## CuRu₇ (space group No. 225)
RPA@r2SCAN results
formation energy: 0.26 eV atom⁻¹